When a single Ti adatom at a close-packed step of W(110) is calculated with transition-state theory on RPBE with r2SCAN+rVV10's prefactor (remark: the same calculation in r2SCAN+rVV10 missed its lab check on barriers), the step-edge diffusion hop rate per path along the lower side of the step at 25 °C is 1200 s⁻¹, the step-edge diffusion hop rate per path along the lower side of the step at 100 °C is 98000 s⁻¹, the step-edge diffusion hop rate per path along the lower side of the step at 250 °C is 1.4e+07 s⁻¹ and the step-edge diffusion hop rate per path along the lower side of the step at 400 °C is 2.2e+08 s⁻¹.